Computed values

LDA gives Sr2HfBiO6 (space group C2/m) (remark: doubtful: the average over energy may be far from the value at the Fermi level itself, and can even change the other way) a near-Fermi-level density of states (DOS, window half-width ≈ 0.4 eV) of 0.210 states/eV per atom.
HSE06 predicts that substitutional I on the Br site (I_Br) in cubic YbCsBr3 (space group Pm-3m, cubic) (1 of 24 replaced) (remark: doubtful) has a calculated max. energy gap near EF of 2.925 eV and a calculated HOMO-LUMO energy gap ΔEHL of 2.925 eV.